Calculations on Mg2CdZnSeS3 (Cm) with PBEsol+D3(BJ) (remark: doubtful: it includes the strain energy of another functional's geometry) yield a mixing enthalpy with respect to Cm Mg₂CdZnSe₄ and Cm Mg₂CdZnS₄ of 2.003 meV atom⁻¹.